The Y_{Al}-C_{N} associate in AlN (charge +3, atom: Al with 4 N at 1.81 to 2.28 Å and 1 C at 1.99 Å, 2.0 Å from the defect) was studied in r²SCAN ΔSCF (remark: such values missed their lab check, which had only other elements), where its core-hole screening component of the aluminum 2p XPS chemical shift vs. the defect-free crystal equals -0.15 eV.
A Ga atom (with a share of the trapped electrons; neighbours O at 1.82, 1.88 and 1.93 Å; nearest metal Ga at 2.44 Å; 5.41 Å from the defect) at interstitial H (charge -1; as a hydroxyl; nearest metals Ga at 2.4 Å, Zn at 2.5 Å, Zn at 2.7 Å, Ga at 3.2 Å and Ga at 3.2 Å) in Ga-Zn-O in the amorphous phase (Ga:Zn at. ratio 2:1) was studied in r2SCAN (remark: not checked against measurements; a learned potential made the glass; metals trap two of the electrons; without the cell's charged background, about 0.2 eV higher per unit of positive charge; with the core hole its sign may differ), where its Ga 1s binding energy shift without final-state effects, relative to the Ga average in the defect-free film equals -0.39 eV and its Ga 1s binding energy shift without final-state effects, relative to the same atom in the absence of the defect equals -0.01 eV.
Within DD-PBE0 on HSE06 geometries, the Ta_{Hf}-Sc_{Hf} associate in HfO2 (space group Pca21) (charge +1, spin 1/2, about C1 symmetry, nucleus: Ta with 7 O at 1.89 to 2.21 Å, part of the defect, 3.48 Å from the atom with the most spin) (remark: the electron may be partly the host's own) is found to have a spin density integrated over the atom's Voronoi cell of -0.001 electrons.
Within RPBE//rev-vdW-DF2, the reaction Ru(acac)2(CO)2* → Ru(CH3C(O)CHC(CH2)O)(acac)(CO)2* + H* on Ru(0001) precovered with 5.0 CH3 per nm² (1.59 nm² cell, acac: acetylacetonate) is found to have an ETS(covered) − ETS(clean), both relative to the gas phase of 2.02 eV.
An O atom (bonded to 1 H at 0.97 Å and 2 Hf at 2.13 to 2.23 Å; bonded to the added H; 2.2 Å into the amorphous HfO2 from the interface) at interstitial H (charge +1; 1.3 Å into the amorphous HfO2 from the interface) in a stack of amorphous SiO2 capped with amorphous HfO2 was studied in r²SCAN ΔSCF on HSE06 geometries (remark: atoms' shifts narrowly missed their lab check; one small model of the interface; includes a wider rearrangement of the stack), where its O 1s core-level shift relative to the same atom in the defect-free structure equals 2.12 eV.
Within r2SCAN, a Ga atom (bonded to 4 O; 3.79 Å from the defect) at an O vacancy with one H 2.5 Å away (charge -1; as H on metal; the missing O was bonded to 2 In and 1 Ga; the metals nearest to the vacant site are In at 1.4 Å, Ga at 1.6 Å, In at 2.2 Å, In at 3.2 Å and In at 3.5 Å) in amorphous In-Ga-Zn oxide (In:Ga:Zn = 10:1:1) (remark: not checked against measurements; a learned potential made the glass; metals trap two of the electrons, and in HSE06 such forms are almost never as stable as charge +1; without the cell's charged background, about 0.2 eV higher per unit of positive charge; with the core hole its sign may differ) is found to have a Ga 1s binding energy shift without final-state effects, relative to the Ga average in the defect-free film of 0.16 eV and a Ga 1s binding energy shift without final-state effects, relative to the same atom in the absence of the defect of -0.16 eV.
Within B3LYP-D4/C-PCM, the first intermediate in the aqueous oxidation of the Si-Si bond of SiH2(NH2)-SiH3 (a cluster model of silicon-rich nitride) by H2O2 (3 further explicit waters, etchant at 1 mol/L, multistep oxidation; at this point: with the bond whole) is found to have a Si–Si distance to the leaving group of 2.337 Å.
The Zr_{Si}-Al_{Si} associate in quartz (SiO2) (space group P3221) (charge 0, spin 1/2, about C1 symmetry, nucleus: Zr with 4 O at 1.90 to 2.03 Å, part of the defect, 2.03 Å from the atom with the most spin) was studied in PBEsol on HSE06 geometries (remark: HSE06, which gave the structure, may spread the hole too far; the isotropic part is numerically unsure by about 3 MHz; the isotropic part lacks core polarization), where its isotropic component of the ⁹¹Zr hyperfine tensor equals 12.0 MHz.
Within HISS, an O-vacancy–2F complex near the interface of a Si4O5N2 overlayer on Si(001) (0.6 Å from interface 1 on the amorphous Si4O5N2 side) (remark: one site in one model; shallow levels aren't counted; its depth differs with its charge) is found to have a defect charge stable across the Si bandgap of 0.00 e.
An In atom (bonded to 5 O at 2.06 to 2.25 Å) in a-InGaZnO (In:Ga:Zn = 3:2:1) (melt-quench model no. 5, without defects) was studied in r2SCAN (remark: such values missed their lab check, which had only other elements; a learned potential made the glass), where its ¹¹⁵In NQCC (C_Q) equals 273 MHz and its electric-field-gradient (EFG) asymmetry η equals 0.29.
Within harmonic transition-state theory on r²SCAN+rVV10//rev-vdW-DF2, the dissociation of Rh(CH2CHCH2)3* into Rh(CH2CHCH2)2* and CH2CHCH2* on the Rh(111) surface precovered with CH2CHCH2 at 3.2 nm⁻² (surface cell area 1.57 nm²) (remark: the same calculation in rev-vdW-DF2 missed its lab check on clean surfaces' barriers; only an estimate, as no saddle converged; the slab's lower magnetic state isn't used; may be too fast, as any rise to the separated fragments isn't counted) is found to have a log₁₀ of the forward rate constant kf (s⁻¹) at 200 °C of 5.6, a log₁₀ of the forward rate constant kf (s⁻¹) at 300 °C of 6.8, a log₁₀ of the forward rate constant kf (s⁻¹) at 400 °C of 7.6 and a base-10 logarithm of the reaction probability per incident gas molecule at 300 °C, if not blocked by the layer of -6.5.
Sb_3 cluster on TiN(111) with O at 100% of the next-layer N sites (no chemical reaction with the support) was studied in r²SCAN+rVV10 (remark: this method missed its lab check; an idealized termination), where its total energy difference, heaped or upright configuration minus flat-lying configuration equals 1.22 eV.
Within r2SCAN, ZnO (space group P63mc) (wurtzite, uniaxial strain perpendicular to the (11-20) plane, in-plane lattice parameters fixed) (remark: past the first instability in r2SCAN) is found to have a strain energy at 21% tensile strain of 268.4 meV per atom, a strain energy at 24% tensile strain of 329.5 meV per atom and a strain energy at 27% tensile strain of 390.2 meV per atom.
Within LAK with a full core hole on r²SCAN geometries, an O atom (neighbours Ga at 1.87 Å (which has 5 O), Zn at 1.93 Å (4 O), Zn at 2.00 Å (3 O); 3.2 Å from the defect) at an O vacancy (charge 0; the missing O was bonded to 1 Ga and 3 Zn; nearest metals Zn at 1.6 Å, Zn at 1.6 Å, Zn at 1.9 Å, Ga at 2.2 Å and Ga at 3.2 Å) in Ga-Zn-O in the amorphous phase (Ga:Zn at. ratio 1:1) (broadening = 1 eV, energy calibrated to expt. ZnO peak) (remark: not checked against measurements; a learned potential made the glass) is found to have an O K-edge σ_abs at peak 1 of 3 of 0.86 Mb, an O K-edge absorption cross section at the 2nd of 3 peaks of 0.96 Mb and a peak absorption cross section σ_peak at the oxygen K edge (3rd peak out of 3) of 0.52 Mb.
Within HSE06 on r²SCAN geometries, a Zn atom (bonded to 4 O; to 5 O without the defect; 3.78 Å from the defect) at an O vacancy with one H 4.0 Å away (charge -1; as H on metal; the missing O was bonded to 2 Ga and 2 Zn; the metals nearest to the vacant site are Ga at 1.3 Å, Zn at 1.8 Å, Zn at 2.0 Å, Zn at 3.1 Å and Ga at 3.6 Å) in a-InGaZnO (In:Ga:Zn = 1:3:6) (remark: such values missed their lab check; a learned potential made the glass; metals trap two of the electrons, and in HSE06 such forms are almost never as stable as charge +1; includes a lasting rearrangement of the glass) is found to have a ⁶⁷Zn quadrupolar coupling constant C_Q of -13.7 MHz.
AbBcA BaCcB-stacked bilayer Ga2Te3 (α-In2Se3 structure) with the tetrahedral sides facing outward (stacking sequence read from the bottom up, capital letters denote anions) was studied in LDA (remark: not checked against measurements; rough, as the gap is nearly or fully closed; a layer's own planes slip at some shifts, so it may keep its form only by symmetry), where its energy of the valence band top measured from the vacuum level above equals -4.387 eV and its conduction band minimum relative to the top vacuum level equals -4.513 eV.
One H2 molecule in non-crystalline In2O3 (at one cell's bottleneck, in a ring of 4 In and 4 O atoms, centred 1.74 Å from the nearest atom of the undisturbed glass, closest contact H to O 1.67 Å) was studied in r²SCAN on r²SCAN+rVV10 geometries (remark: not checked against measurements; a learned potential made the glass; bonds of the glass change; for the intact gas, which may also react with the glass), where its ETS − E_gas for permeation (TS: highest point of the easiest path through the glass, gas: free-gas reference state) equals 2.15 eV and its bottleneck energy of the easiest diffusion path through the glass, relative to the most stable site equals 2.10 eV.
Within RPBE-D3(0) on r²SCAN+rVV10 geometries, one C atom on defective freestanding ML h-BN (single V_B) (remark: barely checked against measurements) is found to have an energy of the deepest site relative to adsorption on the pristine sheet of -12.02 eV.
Nb–O bond cleavage in NbO(OH)2-ONbO(OH)2 (a cluster model of Nb2O5) by HF2⁻ in aqueous solution (3 additional explicit waters, etchant concentration 1 mol/L, via initial coordination of the entering group to the metal) was studied in r²SCAN-D4/SMD//B3LYP-D4 (remark: this method missed its lab check; no saddle was found, so a constrained structure stands in for it; includes the metal's uptake of water; the metal may hold too few waters; forms with a further bridge, which can be much lower, were left out), where its G(TS3, Nb-O breaking) − ΣG(isolated reactants) at 25 °C equals -56.5 kJ mol⁻¹.
The Ca_{Al}-C_{O} associate in corundum (Al2O3) (charge 0, spin 1/2, about C1 symmetry, nucleus: O with 1 C at 1.51 Å and 3 Al at 1.86 to 2.20 Å, 1.51 Å from the atom with the most spin) was studied in r²SCAN on HSE06 geometries (remark: this charge is never the stable one), where its ¹⁷O quadrupole coupling constant equals -9.07 MHz and its spin density integrated over the atom's Voronoi cell equals 0.056 electrons.
Within HSE06 ΔSCF on r²SCAN geometries, the nearest metal to an H on metal at an O vacancy holding two H (charge 0) in a-InGaZnO (In:Ga:Zn = 1:1:2) (remark: not checked against measurements; a learned potential made the glass; some sites include a lasting rearrangement of the glass) is found to have an In 3d BE shift vs. the defect-free film's In mean (average of 7 In sites) of 0.25 eV, a minimum In 3d core-level binding-energy shift over 7 In sites (relative to the In mean in the defect-free film) of 0.08 eV, a ΔBE(In 3d) relative to the In mean in the defect-free film (max of 7 In sites) of 0.67 eV, a 1σ width of the In 3d core-level shift (CLS) distribution for the 7 sites where that species is In of 0.21 eV, a Zn 2p BE shift vs. the defect-free film's Zn mean (average of 7 Zn sites) of 0.08 eV and a minimum Zn 2p core-level binding-energy shift over 7 Zn sites (relative to the Zn mean in the defect-free film) of -0.57 eV.
gaseous SnCl4(NMe3) (name: tetrachloro(trimethylamine)tin) was studied in G0W0@ωB97X-D3(BJ)//ωB97X-D3(BJ) (remark: not checked against measurements), where its negative of the energy of occupied level 8 relative to vacuum, counted from the highest, degenerate levels grouped equals 14.2 eV, its negative of the energy of occupied level 9 relative to vacuum, counted from the highest, degenerate levels grouped equals 14.5 eV, its negative of the energy of occupied level 10 relative to vacuum, counted from the highest, degenerate levels grouped equals 15.4 eV, its negative of the energy of occupied level 11 relative to vacuum, counted from the highest, degenerate levels grouped equals 16.4 eV, its negative of the energy of occupied level 12 relative to vacuum, counted from the highest, degenerate levels grouped equals 17.2 eV and its negative of the energy of occupied level 13 relative to vacuum, counted from the highest, degenerate levels grouped equals 18.1 eV.
Within rev-vdW-DF2, Si3H8 adsorbed on Si-terminated C54-TiSi2(111) precovered with 3.9 (Cp) per nm² (surface cell area 1.82 nm²) (remark: this method missed its lab check on clean surfaces; it may split as it lands; the layer has a lower arrangement that the search missed) is found to have an adsorption energy E_ads (negative = bound) of -0.45 eV.
Within PBEsol ΔSCF on r²SCAN+rVV10 geometries, a Cl atom (bonded to Ta, and to Si of the surface; one of 2 alike) of intact adsorbed TaCl5 on (111)-oriented CoSi2 with a bare surface ending in the atomic planes Si, Co, Si (areal coverage of 0.91 per square nanometer) (remark: not checked against measurements; at best metastable, as a reacted form is lower) is found to have a ΔEB(Cl 2p3/2) + Φ(adsorbate-free surface), relative to the average over 5 Cl bonded to Ta in gaseous TaCl5 of -1.77 eV.